Computed values

Formula; Symmetry; Functional; Result
monoclinic Ag3NpBr6Cl2; C2/m; r2SCAN+rVV10; "site-projected magnetic moment of Np 2.96 μB; site-projected magnetic moment of Cl -0.04 μB"
monoclinic HfMnAu6; C2/m; DFT-r2SCAN; site-projected magnetic moment of Mn 4.37 μB